Compound; Space group; Case; Functional; Remark; Result; measured
Co4 Sn1 U1; F-43m; +1.5% uniaxial strain along [111], other dimensions held; r2SCAN+SOC; -; near-Fermi-level density of states (DOS, window half-width ≈ 0.2 eV) 1.110 states/eV per atom; -
VCr7; I4/mmm; at 4 GPa; HISS; -; near-Fermi-level density of states (DOS, window half-width ≈ 0.2 eV) 0.405 states/eV per atom; -
Al1 Rh2 W1; P4/mmm; +1% biaxial strain in the (100) plane; r2SCAN meta-GGA; -; "near-Fermi-level density of states (DOS, window half-width ≈ 0.2 eV) 0.288 states/eV per atom; mean Fermi speed 6.443 10⁵ m/s; E(ε) − E(0) 4.595 meV atom⁻¹; avg. in-plane stress (+ = tension) 5.186 GPa"; -
Ag3 Ni1 Pt4; P3m1; -; DFT (PBEsol); doubtful; "near-Fermi-level density of states (DOS, window half-width ≈ 0.2 eV) 1.110 states/eV per atom; maximum local spin moment 0.699 μ_B"; -
Ni2 Re1 Rh5; I4/mmm; -; v2-sregTM; -; "near-Fermi-level density of states (DOS, window half-width ≈ 0.2 eV) 1.109 states/eV per atom; spin polarization ratio near the Fermi energy -18.61 %; maximum local spin moment 0.548 μ_B"; -
Au4 Ca1 Pt2; I4/mmm; -; DFT-LDA; -; near-Fermi-level density of states (DOS, window half-width ≈ 0.2 eV) 0.409 states/eV per atom; -
Ge1 Hf2; I4/mcm; -; r2SCAN+D3(BJ)+SOC; -; near-Fermi-level density of states (DOS, window half-width ≈ 0.2 eV) 0.365 states/eV per atom; -
CuZrP2; P4/nmm; at 3 GPa; WC; -; near-Fermi-level density of states (DOS, window half-width ≈ 0.2 eV) 0.328 states/eV per atom; -
Al5 Ni1 Ru4; C2/m; +3% uniaxial strain along [010], other dimensions held; r2SCAN+rVV10; -; "near-Fermi-level density of states (DOS, window half-width ≈ 0.2 eV) 0.447 states/eV per atom; E(ε) − E(0) 13.17 meV atom⁻¹; uniaxial tensile stress (negative in compression) 10.55 GPa"; -
bcc Sr; -; -; DFT (PBEsol); -; "near-Fermi-level density of states (DOS, window half-width ≈ 0.2 eV) 1.113 states/eV per atom; mean Fermi speed 2.923 10⁵ m/s; Voigt–Reuss–Hill shear modulus 7.15 GPa; aggregate Young's modulus Y (VRH) 18.02 GPa; C11 15.33 GPa; C12 11.18 GPa"; "Sr (Fm-3m): Young's modulus 15.7 GPa; Sr (fcc, Fm-3m): shear modulus 6.08 GPa (298 K, annealed)"
Al1 Co1 Rh1 Zn1; F-43m; -; DFT-LDA; -; "near-Fermi-level density of states (DOS, window half-width ≈ 0.2 eV) 0.441 states/eV per atom; mean Fermi speed 4.913 10⁵ m/s"; -
Nb1 O1; Pm-3m; -; rMGGAC; -; near-Fermi-level density of states (DOS, window half-width ≈ 0.2 eV) 0.339 states/eV per atom; -